Simulation summary

compound	case	method	remark	O 1s XPS binding energy shift (initial-state approximation) referenced to the mean of all O sites in the defect-free film [eV]	defect-induced initial-state shift in the O 1s binding energy of the same atom [eV]
InGaZnO4 quenched into the amorphous state at 270 K ps⁻¹	O atom (bonded to 2 In and 1 Ga; 2.99 Å from the defect) at an O vacancy holding one H (charge +1; as H on metal; the missing O was bonded to 2 In and 1 Ga; nearest metals Ga at 1.9 Å, In at 2.1 Å, In at 2.5 Å, Ga at 3.5 Å and In at 3.5 Å)	r2SCAN	not checked against measurements; a learned potential made the glass; without the cell's charged background, about 0.2 eV higher per unit of positive charge; with the core hole its sign may differ	-0.06	-0.03